{"formula": "Ni3Fe5", "sg": "Cmm2", "case": "at 12 GPa", "xc": "LAK", "magnetic moment [Bohr magnetons per atom]": 1.93, "measured": "Fe0.625Ni0.375 (alloy) at ambient pressure: saturation moment per atom 1.914 μB (2 K, mean moment, mainly fcc)"}
{"formula": "strontium chromium oxide SrCr₂O₅", "sg": "No. 12", "xc": "r2SCAN meta-GGA", "magnetic moment [Bohr magnetons per atom]": 0.50}
{"formula": "Ta-Mn-Fe compound TaMnFe", "sg": "No. 38", "case": "under uniaxial strain of -2% in the [100] direction", "xc": "GGA-PBEsol", "magnetic moment [Bohr magnetons per atom]": 0.04}
{"formula": "CoMnO₈P₂", "sg": "No. 11", "xc": "PBE+U", "magnetic moment [Bohr magnetons per atom]": 0.00}